v2-sregTM run on Hf₄C₃O (Cmmm), N replacing C (NC) (site 1 of 2), 1/12 substitution finished: density of states within about 0.4 eV of the Fermi level = 0.228 states/eV per atom
r²SCAN+rVV10 run on Zr₃IrNi₂Zn₃ (P6̄2m), Mn replacing Ni (MnNi), 1/6 substitution finished: density of states within about 0.4 eV of the Fermi level = 0.700 states/eV per atom
GGA-PBEsol run on Li₂CuO₂ (dilithium cuprate) (C2/m), Cd replacing Li (CdLi), 1/12 substitution finished: density of states within about 0.4 eV of the Fermi level = 0.210 states/eV per atom, spin polarisation near the Fermi level = -56.39 %, net spin moment of the cell = 4.989 μB, largest spin moment on one atom = 0.521 μB
HSE run on Ge3Si5C6 (Cm), neutral Si vacancy (site 4 of 5), 42-atom cell finished: density of states within about 0.4 eV of the Fermi level = 0.044 states/eV per atom
r²SCAN+rVV10 run on MgFeBi₂O₆ (R3), Sn replacing Bi (SnBi) (site 2 of 2), 1/8 substitution finished: density of states within about 0.4 eV of the Fermi level = 0.047 states/eV per atom, spin polarisation near the Fermi level = 79.51 %, net spin moment of the cell = 17 μB, largest spin moment on one atom = 4.002 μB
r²SCAN run on Ti2W (P-3m1), Ta substituting for Ti, 1 in 36 finished: density of states within about 0.4 eV of the Fermi level = 1.309 states/eV per atom
LDA run on TiNbZn₄ (F4̄3m), neutral Zn monovacancy (VZn), 24-atom simulation cell finished: density of states within about 0.4 eV of the Fermi level = 1.033 states/eV per atom
HSE run on Ca₂Pt₃InGa₄ (C222), Ge replacing Ga (GeGa) (site 1 of 3), 1/12 substitution finished: density of states within about 0.4 eV of the Fermi level = 0.378 states/eV per atom